First-principles data

According to MACE-MPA-0 (machine-learned potential), Al2IrCu3Ta2 (P4mm, no. 99) (remark: without LO-TO splitting) has a highest optical phonon frequency at Γ of 289 cm⁻¹.